| formula | space group | system | functional | E_vac − E_CBM [eV] |
|---|---|---|---|---|
| CaF2 | Pmc21 | (010) surface, 4.2 Å film | DFT-PBEsol | 2.5 |